Simulation summary

Compound	Symmetry	System	Functional	Result
Mg10MnBi6Te2	P3m1	-	HSE06	calculated least direct gap 0.76 eV
triclinic Au2CSe	P1	-	r2SCAN+rVV10	formation energy 0.0 eV/atom
monoclinic Ca2HfRuO6	Cc	(22-3) face	r2SCAN	surface energy 1.5 J/m2
orthorhombic Sc2TiO5	Pnma	-	r2SCAN	formation energy -3.6 eV/atom